First-principles data

When GeTe$_{2}$F$_{12}$ [Pnnm, no. 58] is calculated with r2SCAN meta-GGA, the distance to the next valence band is 0.00 eV. We ran r2SCAN meta-GGA on SnNb(PO$_{4}$)$_{2}$ [C2/m, no. 12] and found that its mean Bader basin volume (Sn) is 20.7 Å³, its mean Bader basin volume (Nb) is 10.5 Å³, its mean Bader basin volume (P) is 2.9 Å³ and its mean Bader basin volume (O) is 15.7 Å³.